Simulation summary

DFT-r2SCAN gives SrCa2Ir in Cmcm a net moment of 0.0 μB per atom.
HSE06+D3 predicts that HgSnAs2 (mercury tin arsenide) in I-42d has a volume of 27 Å³ per atom.
DFT-r2SCAN predicts that Yb4OF6 in P4_2/nmc has a density of 8.31 g/cm³, an energy above competing phases of 12 meV/atom, a cohesive energy of 5.33 eV/atom and a states at Fermi level of 0.50 per eV per atom.
DFT-HSE06 gives Mg3CdS4 in Pmn21 (temperature: 300) a lattice thermal conductivity along c at 300 K by the Boltzmann equation in HSE06 of 9.67 W/(m K).
DFT-r2SCAN predicts that T2-phase Ta5GeB2 has a density of 14.65 g/cm³, an energy above competing phases of -44 meV/atom, a cohesive energy of 7.62 eV/atom and a states at Fermi level of 0.30 per eV per atom.
Eliashberg theory (on r2SCAN's linear response, with PBEsol's spin-orbit correction) gives HfZrC (hafnium zirconium carbide) in Imma (spin-orbit: if heavy) a superconducting temperature by isotropic Eliashberg theory in r2SCAN, with any correction for spin-orbit coupling of 0.0 K, a superconducting temperature by anisotropic Eliashberg theory in r2SCAN, with any correction for spin-orbit coupling of 0.0 K, an electron-phonon coupling λ of 0.18, a logarithmic mean energy of the phonons that couple of 23.3 meV, a Sommerfeld coefficient γ in r2SCAN, with any correction for spin-orbit coupling of 2.74 mJ/(mol K²) and a product of λ and the phonons' mean square energy in r2SCAN, with any correction for spin-orbit coupling of 244 meV².
DFT-r2SCAN gives zirconium monogermanide in Pm-3m an energy of formation of -0.4 eV per atom.
r2SCAN+rVV10 predicts that Ba4Bi2O (barium bismuth oxide) in I4mm has a density of 6.29 g/cm³, an energy above competing phases of -60 meV/atom and a cohesive energy of 4.14 eV/atom.
r2SCANh gives CuTi2O2(PO4)2 in P2_1/c (remark: the magnetic order is undecided) a net moment of 0.1 μB per atom.
DFT-r2SCAN gives Hf3GeC in Cmcm a phonon-limited resistivity at 300 K along the best direction of 16.82 μΩ cm.
DFT-r2SCAN predicts that Sr3TiTa4O15 in Pc has a calculated band gap of 3.0 eV.
DFT-HSE06 gives AgCuHgGeSe4 in I-4 a calculated band gap of 0.7 eV.
r2SCAN+rVV10 gives dihafnium selenide in Pnnm a shear modulus of 73 GPa and a Young's modulus of 186 GPa.
DFT-r2SCAN predicts that Ca2Hf3O8 in C2/m has a bulk modulus of 126 GPa.
DFT-r2SCAN gives Lu2Sn2O7 in Fd-3m a bulk modulus of 192 GPa.
r2SCAN+DMFT at 600 K with a fixed double counting predicts that hexagonal tricobalt nitride has a resistivity's change with a tenth of the assumed scattering rate of 38 %, a paramagnet's power factor at 600 K by DMFT of 0.0 μW/(cm K²) and a paramagnet's electronic thermal conductivity at 600 K by DMFT of 18.7 W/(m K).
r2SCAN+rVV10 predicts that AgMg2AlS4 (silver magnesium aluminum sulfide) in Pmn2_1 has an energy of formation of -1.3 eV per atom.
linear response in r2SCAN gives SrNi3Ga2 in P6/mmm an electron-phonon coupling λ of 0.20.
r2SCAN+rVV10 gives MgIn2Se2S2 in R-3m a density-of-states mass of the electrons of 0.17 mₑ, a density-of-states mass of the holes of 8.13 mₑ, an electrons' least distance to the next band, among the states near their edge of 1.03 eV, an electron mass in the lightest direction of 0.16 mₑ, an electron mass in the heaviest direction of 0.23 mₑ and a distance from the electrons' edge to the other spin's of 0.00 eV.
phonons alone in r2SCAN, at 300 K predicts that TiV2C3 (titanium vanadium carbide) in P-3m1 (spin-orbit: if heavy) has a phonon-limited resistivity at 300 K of 49.03 μΩ cm and a mean free path of electrons at 300 K in r2SCAN, with any correction for spin-orbit coupling of 2.9 nm.
a fit to the RPA's screening (on r2SCAN's bands) predicts that MgSn2O5 (magnesium tin oxide) in Cmcm has an inverse range of the screening of 1.37 Å⁻¹.
r2SCAN+rVV10 predicts that Sc3CoC4 (scandium cobalt carbide) in Immm has a net moment of 0.0 μB per atom.
DFT-r2SCAN predicts that Sr2SiS4 in P2_1/m has an electronic permittivity by r2SCAN of 4.43.
r2SCAN, from the optical spectrum gives ditantalum boride in I4/mcm a plasma energy of the free electrons of 4.67 eV.